| compound | space group | functional | mean nearest-neighbour (NN) distance of gallium for a coordination number of 14 [Å] |
|---|---|---|---|
| FeGaIr2PdTi2Zn | I2_12_12_1 | r²SCAN | 2.801 |